crystal	space group	method	formation energy [eV per atom]
Y2GeI2	No. 166	r2SCAN+rVV10	-1.45